Simulation summary

the reaction Rh(acac)(cod)* → Rh(cyclo[CH2CH2CHCHCH2CHCHCH])(acac)* + H* on Rh(211) precovered with 7.3 CO per nm² (1.78 nm² cell, acac: acetylacetonate, cod: 1,5-cyclooctadiene) was studied in rev-vdW-DF2 (remark: this method missed its lab check on clean surfaces' barriers; it binds differently on the clean surface), where its coverage-induced shift of the transition-state energy from its clean-surface value, both relative to the gas phase equals 2.51 eV.
Within rev-vdW-DF2, HCOOH* → HCOO* + H* on Cp-precovered Ir(211) (1.6 Cp/nm²) (1.82 nm² surface supercell) (remark: this method missed its lab check on clean surfaces' barriers; the clean surface's cell may differ in width) is found to have a coverage-induced shift of the transition-state energy from its clean-surface value, both relative to the gas phase of -0.05 eV.
the reaction Ru(CH2CHCHCH2)(PhEt)* → Ru(CH2CHCHCH2)* + PhEt* on Ru(10-15) precovered with 5.9 CO per nm² (1.69 nm² cell, PhEt: ethylbenzene) was studied in optB88-vdW//rev-vdW-DF2 (remark: the same calculation in rev-vdW-DF2 missed its lab check on clean surfaces' barriers; the clean surface's value is doubtful; the saddle is mainly another motion than the bond's breaking; the top lies below the separated reactants or products), where its coverage-induced shift of the transition-state energy from its clean-surface value, both relative to the gas phase equals 0.25 eV.
Mo((CH3)3CN)2Cl2(ads) → Mo(CH3C(CH2)(CH3)N)((CH3)3CN)Cl2(ads) + H(ads) on the Mo(110) surface precovered with 14.3 Al atoms per nm² (1.75 nm² surface supercell) was studied in optB88-vdW//rev-vdW-DF2 (remark: the same calculation in rev-vdW-DF2 missed its lab check on clean surfaces' barriers; the clean surface was searched harder than the layer), where its coverage-induced shift of the transition-state energy from its clean-surface value, both relative to the gas phase equals 3.07 eV.